At the r2SCAN+rVV10 with HSE06 band edges level, Nb(110) on NaF(110) (rock salt structure) shows an n-type SBH of 2.11 eV.
At the r2SCAN+rVV10 with HSE06 band edges level, Fm-3m Co2FeGa(111) on P-3m1 HfS2(0001) (remark: this method failed a lab check: a barrier's change between two metals on one substrate) shows an n-type SBH of 0.23 eV and a p-type SBH of 1.62 eV.
At the r2SCAN+rVV10 with HSE06 band edges level, rhombohedral RbDyO<sub>2</sub>(0001) covered by hexagonal ScB<sub>2</sub>(10-11) (remark: this method failed a lab check: a barrier's change between two metals on one substrate; 4f levels left out) shows an n-type SBH of 4.31 eV and a p-type SBH of 0.72 eV.
At the r2SCAN+rVV10 with HSE06 band edges level, the W(100)/MoTe<sub>2</sub> monolayer junction (remark: the sheet didn't stay whole; this method failed a lab check: a barrier's change between two contacts, against spectra) shows an n-type SBH of 0.708 eV and a p-type SBH of 0.668 eV.
According to r2SCAN with HSE06 band edges, ZrSi<sub>2</sub> in contact with Si(110), with Zn segregation (remark: this method failed its lab check) has an n-type SBH of 0.56 eV and a p-type SBH of 0.56 eV.
At the r2SCAN with HSE06 band edges level, NbC in contact with InGaP<sub>2</sub>(001) (remark: this method failed a lab check: a barrier's change between two contacts on one III–V crystal; this method failed a lab check: a barrier's change between two nitrides or other such compounds on Si or Ge) shows an n-type SBH of 0.52 eV and a p-type SBH of 1.21 eV.
At the r2SCAN with hybrid band edges level, WSe<sub>2</sub> monolayer covered by amorphous GaScO<sub>3</sub> (remark: a learned potential made the glass; this method failed its lab check) shows a conduction band step from WSe<sub>2</sub> to GaScO<sub>3</sub> of 1.047 eV and a valence band step from GaScO<sub>3</sub> to WSe<sub>2</sub> of 2.621 eV.
At the r2SCAN with HSE06 band edges level, TiSi in contact with 6H-SiC(000-1) (remark: this method failed its lab check) shows an n-type SBH of 1.02 eV and a p-type SBH of 1.89 eV.
According to r2SCAN with HSE06 band edges, IrSi in contact with Ge(110) has an n-type SBH of 0.62 eV and a p-type SBH of 0.03 eV.
According to r2SCAN, Mo in place of Co at the interface of CoSi2(001) on Si0.5Ge0.5(001) (1.62×10¹⁴ per cm²) (remark: a lone dopant may differ; an idealized interface; this method failed its lab check) has an electron Schottky barrier height of 0.50 eV and a hole Schottky barrier height of 0.10 eV.
According to r2SCAN+rVV10 with HSE06 band edges, hexagonal Si<sub>3</sub>N<sub>4</sub>(10-10) covered by L12 Ni<sub>3</sub>Si(110) (remark: this method failed a lab check: a barrier's change between two metals on one substrate) has an n-type SBH of 3.46 eV and a p-type SBH of 2.33 eV.
At the r2SCAN with HSE06 band edges level, NiSb in contact with AlGaN<sub>2</sub>(000-1) (remark: this method failed its lab check) shows an n-type SBH of 1.91 eV and a p-type SBH of 2.28 eV.